[DFT (r2SCAN)] In2AlS4 (Fd-3m), spin-orbit: if heavy: Allen-Dynes logarithmic average frequency ωln (r2SCAN, any SOC correction included) = 16.2 meV, clean-limit λL (r2SCAN, SOC-corrected where applicable) = 63 nm, r2SCAN superconducting coherence length in the clean limit, including any spin-orbit correction = 2714 nm, λ⟨ω²⟩ (r2SCAN, with any SOC correction) = 214 meV²
[DFT (r2SCAN)] LaPdSi3 (I4mm), spin-orbit: if heavy: Allen-Dynes logarithmic average frequency ωln (r2SCAN, any SOC correction included) = 19.2 meV, clean-limit λL (r2SCAN, SOC-corrected where applicable) = 49 nm, r2SCAN superconducting coherence length in the clean limit, including any spin-orbit correction = 1661 nm, λ⟨ω²⟩ (r2SCAN, with any SOC correction) = 256 meV²
[DFT (r2SCAN)] InMo2Se4 (R-3m), spin-orbit: if heavy: Allen-Dynes logarithmic average frequency ωln (r2SCAN, any SOC correction included) = 10.5 meV, clean-limit λL (r2SCAN, SOC-corrected where applicable) = 70 nm, r2SCAN superconducting coherence length in the clean limit, including any spin-orbit correction = 76 nm, spread of the SC gap Δ(k) over the FS (r2SCAN, incl. any SOC correction) = 52 %, λ⟨ω²⟩ (r2SCAN, with any SOC correction) = 180 meV², superconducting thermodynamic critical field Bc at T = 0 K = 47 mT
[DFT (r2SCAN)] Rb2BaCu (P-3m1), spin-orbit: if heavy: Allen-Dynes logarithmic average frequency ωln (r2SCAN, any SOC correction included) = 6.2 meV, λ⟨ω²⟩ = 13 meV²
[DFT (r2SCAN)] YB (P6_3/mmc), spin-orbit: if heavy: Allen-Dynes logarithmic average frequency ωln (r2SCAN, any SOC correction included) = 20.7 meV, clean-limit λL (r2SCAN, SOC-corrected where applicable) = 60 nm, r2SCAN superconducting coherence length in the clean limit, including any spin-orbit correction = 81 nm, spread of the SC gap Δ(k) over the FS (r2SCAN, incl. any SOC correction) = 92 %, λ⟨ω²⟩ (r2SCAN, with any SOC correction) = 588 meV²
[DFT (r2SCAN)] Ru2B (P6_3/mmc), spin-orbit: if heavy: Allen-Dynes logarithmic average frequency ωln (r2SCAN, any SOC correction included) = 28.7 meV, λ⟨ω²⟩ (r2SCAN, with any SOC correction) = 298 meV²
[DFT (r2SCAN)] Ti4Nb2GaAlH2 (C2), spin-orbit: if heavy: Allen-Dynes logarithmic average frequency ωln (r2SCAN, any SOC correction included) = 21.0 meV, clean-limit λL (r2SCAN, SOC-corrected where applicable) = 91 nm, r2SCAN superconducting coherence length in the clean limit, including any spin-orbit correction = 96 nm, spread of the SC gap Δ(k) over the FS (r2SCAN, incl. any SOC correction) = 31 %, λ⟨ω²⟩ (r2SCAN, with any SOC correction) = 511 meV²
[DFT (r2SCAN)] MoGe (P2_13), spin-orbit: if heavy: Allen-Dynes logarithmic average frequency ωln (r2SCAN, any SOC correction included) = 13.1 meV, London magnetic penetration depth of the defect-free crystal = 75 nm, r2SCAN superconducting coherence length in the clean limit, including any spin-orbit correction = 23 nm, spread of the SC gap Δ(k) over the FS (r2SCAN, incl. any SOC correction) = 15 %, λ⟨ω²⟩ (r2SCAN, with any SOC correction) = 272 meV²
[DFT (r2SCAN)] NbGe2 (Fddd), spin-orbit: if heavy: Allen-Dynes logarithmic average frequency ωln (r2SCAN, any SOC correction included) = 17.2 meV, clean-limit λL (r2SCAN, SOC-corrected where applicable) = 65 nm, intrinsic coherence length ξ0 = 442 nm, spread of the SC gap Δ(k) over the FS (r2SCAN, incl. any SOC correction) = 55 %, λ⟨ω²⟩ (r2SCAN, with any SOC correction) = 180 meV²
[DFT (r2SCAN)] Ni2GaGe (Fm-3m), spin-orbit: if heavy: Allen-Dynes logarithmic average frequency ωln (r2SCAN, any SOC correction included) = 10.2 meV, clean-limit λL (r2SCAN, SOC-corrected where applicable) = 42 nm, r2SCAN superconducting coherence length in the clean limit, including any spin-orbit correction = 124 nm, spread of the SC gap Δ(k) over the FS (r2SCAN, incl. any SOC correction) = 43 %, λ⟨ω²⟩ (r2SCAN, with any SOC correction) = 133 meV²
[DFT (r2SCAN)] VSi2 (Fddd), spin-orbit: if heavy: Allen-Dynes logarithmic average frequency ωln (r2SCAN, any SOC correction included) = 33.7 meV, λ⟨ω²⟩ (r2SCAN, with any SOC correction) = 366 meV²
[DFT (r2SCAN)] BaRu2Ge2 (I4/mmm), spin-orbit: if heavy: Allen-Dynes logarithmic average frequency ωln (r2SCAN, any SOC correction included) = 13.4 meV, λ⟨ω²⟩ (r2SCAN, with any SOC correction) = 71 meV²
[DFT (r2SCAN)] MoTc4Si3 (I4/mcm), spin-orbit: if heavy: Allen-Dynes logarithmic average frequency ωln (r2SCAN, any SOC correction included) = 11.5 meV, clean-limit λL (r2SCAN, SOC-corrected where applicable) = 101 nm, r2SCAN superconducting coherence length in the clean limit, including any spin-orbit correction = 8 nm, spread of the SC gap Δ(k) over the FS (r2SCAN, incl. any SOC correction) = 40 %, λ⟨ω²⟩ (r2SCAN, with any SOC correction) = 421 meV²
[DFT (r2SCAN)] Sc3CoC4 (Immm), spin-orbit: if heavy: Allen-Dynes logarithmic average frequency ωln (r2SCAN, any SOC correction included) = 34.8 meV, clean-limit λL (r2SCAN, SOC-corrected where applicable) = 73 nm, r2SCAN superconducting coherence length in the clean limit, including any spin-orbit correction = 741 nm, λ⟨ω²⟩ (r2SCAN, with any SOC correction) = 921 meV²
[DFT (r2SCAN)] Mo2GaB (P6_3/mmc), spin-orbit: if heavy: Allen-Dynes logarithmic average frequency ωln (r2SCAN, any SOC correction included) = 20.9 meV, λ⟨ω²⟩ (r2SCAN, with any SOC correction) = 414 meV²
[DFT (r2SCAN)] MgZr3Tc8 (P3m1), spin-orbit: if heavy: Allen-Dynes logarithmic average frequency ωln (r2SCAN, any SOC correction included) = 14.8 meV, clean-limit λL (r2SCAN, SOC-corrected where applicable) = 86 nm, intrinsic coherence length ξ0 = 13 nm, spread of the SC gap Δ(k) over the FS (r2SCAN, incl. any SOC correction) = 26 %, λ⟨ω²⟩ (r2SCAN, with any SOC correction) = 332 meV²
[DFT (r2SCAN)] YZr2N3 (P4/nmm), spin-orbit: if heavy: Allen-Dynes logarithmic average frequency ωln (r2SCAN, any SOC correction included) = 26.4 meV, London magnetic penetration depth of the defect-free crystal = 44 nm, r2SCAN superconducting coherence length in the clean limit, including any spin-orbit correction = 51 nm, spread of the SC gap Δ(k) over the FS (r2SCAN, incl. any SOC correction) = 74 %, λ⟨ω²⟩ (r2SCAN, with any SOC correction) = 1023 meV²
[DFT (r2SCAN)] Nb4C3Cl2 (P-3m1), spin-orbit: if heavy: Allen-Dynes logarithmic average frequency ωln (r2SCAN, any SOC correction included) = 26.9 meV, clean-limit λL (r2SCAN, SOC-corrected where applicable) = 84 nm, r2SCAN superconducting coherence length in the clean limit, including any spin-orbit correction = 44 nm, spread of the SC gap Δ(k) over the FS (r2SCAN, incl. any SOC correction) = 50 %, λ⟨ω²⟩ (r2SCAN, with any SOC correction) = 970 meV²
[DFT (r2SCAN)] Ti2Nb2Zn (I4/mmm), spin-orbit: if heavy: Allen-Dynes logarithmic average frequency ωln (r2SCAN, any SOC correction included) = 16.4 meV, clean-limit λL (r2SCAN, SOC-corrected where applicable) = 53 nm, r2SCAN superconducting coherence length in the clean limit, including any spin-orbit correction = 44 nm, spread of the SC gap Δ(k) over the FS (r2SCAN, incl. any SOC correction) = 37 %, λ⟨ω²⟩ (r2SCAN, with any SOC correction) = 302 meV², clean-limit depairing current density = 82 MA/cm²
[DFT (r2SCAN)] La2Rh5PdB4 (Pmmm), spin-orbit: if heavy: Allen-Dynes logarithmic average frequency ωln (r2SCAN, any SOC correction included) = 14.6 meV, clean-limit λL (r2SCAN, SOC-corrected where applicable) = 53 nm, r2SCAN superconducting coherence length in the clean limit, including any spin-orbit correction = 235 nm, spread of the SC gap Δ(k) over the FS (r2SCAN, incl. any SOC correction) = 105 %, λ⟨ω²⟩ (r2SCAN, with any SOC correction) = 382 meV²
[DFT (r2SCAN)] PdP3 (Im-3), spin-orbit: if heavy: Allen-Dynes logarithmic average frequency ωln (r2SCAN, any SOC correction included) = 29.4 meV, clean-limit λL (r2SCAN, SOC-corrected where applicable) = 100 nm, intrinsic coherence length ξ0 = 36 nm, spread of the SC gap Δ(k) over the FS (r2SCAN, incl. any SOC correction) = 42 %, λ⟨ω²⟩ (r2SCAN, with any SOC correction) = 847 meV²
[DFT (r2SCAN)] CoNiSi4 (R-3m), spin-orbit: if heavy: Allen-Dynes logarithmic average frequency ωln (r2SCAN, any SOC correction included) = 29.3 meV, λ⟨ω²⟩ (r2SCAN, with any SOC correction) = 292 meV²
[DFT (r2SCAN)] CaGe (Cmcm), spin-orbit: if heavy: Allen-Dynes logarithmic average frequency ωln (r2SCAN, any SOC correction included) = 16.2 meV, λ⟨ω²⟩ (r2SCAN, with any SOC correction) = 95 meV²
[DFT (r2SCAN)] TiNbB4 (P6/mmm), spin-orbit: if heavy: Allen-Dynes logarithmic average frequency ωln (r2SCAN, any SOC correction included) = 43.7 meV, λ⟨ω²⟩ (r2SCAN, with any SOC correction) = 958 meV²
[DFT (r2SCAN)] Zr3Nb2Zn (P4mm), spin-orbit: if heavy: Allen-Dynes logarithmic average frequency ωln (r2SCAN, any SOC correction included) = 13.1 meV, clean-limit λL (r2SCAN, SOC-corrected where applicable) = 67 nm, r2SCAN superconducting coherence length in the clean limit, including any spin-orbit correction = 36 nm, spread of the SC gap Δ(k) over the FS (r2SCAN, incl. any SOC correction) = 33 %, λ⟨ω²⟩ (r2SCAN, with any SOC correction) = 210 meV², clean-limit depairing current density = 63 MA/cm²
[DFT (r2SCAN)] LiTi4N5 (I4/m), spin-orbit: if heavy: Allen-Dynes logarithmic average frequency ωln (r2SCAN, any SOC correction included) = 37.5 meV, clean-limit λL (r2SCAN, SOC-corrected where applicable) = 53 nm, r2SCAN superconducting coherence length in the clean limit, including any spin-orbit correction = 81 nm, spread of the SC gap Δ(k) over the FS (r2SCAN, incl. any SOC correction) = 62 %, λ⟨ω²⟩ (r2SCAN, with any SOC correction) = 1236 meV²
[DFT (r2SCAN)] Nd2MgO3 (Immm), spin-orbit: if heavy: Allen-Dynes logarithmic average frequency ωln (r2SCAN, any SOC correction included) = 25.4 meV, λ⟨ω²⟩ (r2SCAN, with any SOC correction) = 304 meV²
[DFT (r2SCAN)] ScZrNi4B4C2 (P4mm), spin-orbit: if heavy: Allen-Dynes logarithmic average frequency ωln (r2SCAN, any SOC correction included) = 22.9 meV, clean-limit λL (r2SCAN, SOC-corrected where applicable) = 76 nm, r2SCAN superconducting coherence length in the clean limit, including any spin-orbit correction = 39 nm, spread of the SC gap Δ(k) over the FS (r2SCAN, incl. any SOC correction) = 75 %, λ⟨ω²⟩ (r2SCAN, with any SOC correction) = 996 meV², clean-limit depairing current density = 44 MA/cm²
[DFT (r2SCAN)] Ti2NbO (Cmmm), spin-orbit: if heavy: Allen-Dynes logarithmic average frequency ωln (r2SCAN, any SOC correction included) = 25.3 meV, λ⟨ω²⟩ (r2SCAN, with any SOC correction) = 244 meV²
[DFT (r2SCAN)] TiVTc4 (P4/mmm), spin-orbit: if heavy: Allen-Dynes logarithmic average frequency ωln (r2SCAN, any SOC correction included) = 21.9 meV, clean-limit λL (r2SCAN, SOC-corrected where applicable) = 47 nm, r2SCAN superconducting coherence length in the clean limit, including any spin-orbit correction = 220 nm, spread of the SC gap Δ(k) over the FS (r2SCAN, incl. any SOC correction) = 43 %, λ⟨ω²⟩ (r2SCAN, with any SOC correction) = 287 meV²
[DFT (r2SCAN)] Sc4Nb5C4N5 (P-3m1), spin-orbit: if heavy: Allen-Dynes logarithmic average frequency ωln (r2SCAN, any SOC correction included) = 21.4 meV, clean-limit λL (r2SCAN, SOC-corrected where applicable) = 71 nm, r2SCAN superconducting coherence length in the clean limit, including any spin-orbit correction = 25 nm, spread of the SC gap Δ(k) over the FS (r2SCAN, incl. any SOC correction) = 90 %, λ⟨ω²⟩ (r2SCAN, with any SOC correction) = 1144 meV²
[DFT (r2SCAN)] rock-salt ZrN (Fm-3m), spin-orbit: if heavy: Allen-Dynes logarithmic average frequency ωln (r2SCAN, any SOC correction included) = 29.4 meV, London magnetic penetration depth of the defect-free crystal = 30 nm, r2SCAN superconducting coherence length in the clean limit, including any spin-orbit correction = 56 nm, spread of the SC gap Δ(k) over the FS (r2SCAN, incl. any SOC correction) = 46 %, λ⟨ω²⟩ (r2SCAN, with any SOC correction) = 1221 meV²